HISS predicts that nitrogen on the oxygen site in monoclinic HfO2 in P21/c (O site in a shell of 3 Hf, mean radius 2.08 Å, charge states +5 and +4 with net moments of 0 μB and 1 μB respectively) (remark: it has rearranged away from the named sites; an unsure charge correction; the host also self-traps holes; such values missed their lab check) has a vertical photoionisation energy for hole release from charge state +5 of 2.45 eV. DD-r2SCAN predicts that a nitrogen interstitial in diamond cubic Si in Fd-3m (net magnetization 1 μB (q = 0), 0 μB (q = -1), metastable geometry for q = -1) (remark: such values missed their lab check) has a vertical defect-to-conduction-band transition energy, initial charge -1 of 0.31 eV and an E_em for hole capture at q = -1 (vertical, if radiative) of 0.84 eV. HSE06 hybrid DFT gives arsenic on the oxygen site in monoclinic Ga2O3 (O site with Ga coordination number 3 and average bond distance 1.91 Å, supercell moment 0 μB for charge +3, 1 μB for charge +2, metastable atomic arrangement for charge +3) (remark: it has rearranged away from the named sites; one charge is never the lowest (negative U); such energies were too low in their lab check) a vertical defect-to-conduction-band transition energy, initial charge +2 of 3.64 eV. HISS predicts that C on Si's site next to interstitial H in β-Si3N4 in P63/m (net spin 1 μB at charge -2 and 0 μB at charge -3, in a metastable form at charge -2) (remark: one charge is never the lowest (negative U); such values missed their lab check) has a vertical defect-to-conduction-band transition energy, initial charge -3 of 4.62 eV and an E_em for hole capture at q = -3 (vertical, if radiative) of 2.00 eV. r2SCAN meta-GGA gives As on N's site next to a vacancy of Ga in wurtzite GaN in P63mc (net spin 1 μB at charge 0 and 0 μB at charge -1) (remark: the same atoms are lower as another defect; it has rearranged away from the named sites; one charge is never the lowest (negative U); such energies were too low in their lab check) a vertical defect-to-conduction-band transition energy, initial charge -1 of 1.57 eV and an E_em for hole capture at q = -1 (vertical, if radiative) of 0.79 eV. HSE06 hybrid DFT gives sulfur on the oxygen site in monoclinic O2Zr (O site in a shell of 3 Zr, mean radius 2.09 Å, charge states +4 and +3 with net moments of 0 μB and 1 μB respectively) (remark: it has rearranged away from the named sites; one charge is never the lowest (negative U); the host also self-traps holes; such energies were too low in their lab check) a vertical photoionisation energy for hole release from charge state +4 of 4.02 eV. DD-r2SCAN predicts that Os on Al's site in α-Al2O3 in R-3c (net spin 1 μB at charge -2 and 0 μB at charge -3) (remark: one charge is never the lowest (negative U); a lower electronic state was found; such values missed their lab check) has a vertical defect-to-conduction-band transition energy, initial charge -3 of 4.74 eV and an E_em for hole capture at q = -3 (vertical, if radiative) of 5.41 eV. HISS predicts that an oxygen-site vacancy in monoclinic GaInO4Zn in P2/m (ordered-cation cell, O site, neighbours 3 In + 1 Zn, d_avg = 2.12 Å, M = 1 μB (q = +1), M = 0 μB (q = 0), metastable at q = 0) (remark: one charge is never the lowest (negative U); such values missed their lab check) has a vertical defect-to-conduction-band transition energy, initial charge 0 of 2.25 eV and an E_em for hole capture at q = 0 (vertical, if radiative) of 1.79 eV. DD-r2SCAN gives S on Si's site in 4H-SiC in P63mc (on the quasi-cubic site of Si, net spin 1 μB at charge -1 and 0 μB at charge -2) (remark: such values missed their lab check) a vertical defect-to-conduction-band transition energy, initial charge -2 of 0.71 eV and an E_em for hole capture at q = -2 (vertical, if radiative) of 2.79 eV.